DFT results

Q: What does r²SCAN+rVV10 give for the reaction O-SiH(NMe2)2* + OH → O-SiH(NMe2)(OH)* + NMe2 (ligand's substitution by a radical; following O-H* + SiH(NMe2)3 → O-SiH(NMe2)2* + HNMe2; the grafted Si is bonded to one O of the surface) on α-cristobalite SiO2(101) with 4.9 single silanols per nm² (1.63 nm² cell) (remark: so low a frequency is only rough)?
A: The transition-state ν_imag (lower bound) is 91 cm⁻¹.

Q: What does r²SCAN+rVV10 give for the reaction O-Ti(OiPr)3* + H2O → O-Ti(OH)(OiPr)2* + iPrOH (co-reactant's ligand exchange; following O-H* + Ti(OiPr)4 → O-Ti(OiPr)3* + iPrOH; the grafted Ti is bonded to two O and one OH of the surface) on amorphous Ta2O5 surface bearing 4.7 OH groups per nm² (1.27 nm² supercell) (remark: one patch of a glass that a learned potential made)?
A: The lower bound on the magnitude of the imaginary frequency at the transition state is 374 cm⁻¹.

Task: estimate the r²SCAN+rVV10 result for the etch step (*Ge)(*GeH)2Ge• + BCl3(g) → (*Ge)(*GeH)2GeCl + BCl2(g) (the dangling bond taking Cl from BCl3) on (110)-oriented germanium in which every top surface atom carries one H atom (cell area 1.36 nm²) (remark: so low a frequency is only rough).
Answer: transition-state imaginary frequency ν‡ (lower limit) 23 cm⁻¹